First-principles data

Calculations on the (100) surface plane of Mo-Fe-Pt-Ni compound MoFePtNi [I-4m2] (slab thickness = 3.6 Å) with EAM (force field) yield a surface energy per unit area of 2.32 J/m^2. Calculations on the (10-11) surface plane of platinum boride Pt2B [P6_3/mmc] (slab thickness = 4.9 Å) with PBEsol yield a surface energy per unit area of 1.38 J/m^2. With LDA, we obtain for D022 Pt3V (100) (slab thickness = 3.8 Å) (remark: doubtful: it includes the strain energy of another functional's geometry) a surface energy per unit area of 2.67 J/m^2. With LDA, we obtain for BaH4O2Br2 (001) [C2/c] (slab thickness = 15.2 Å) (remark: doubtful: it includes the strain energy of another functional's geometry) a surface energy per unit area of 0.32 J/m^2.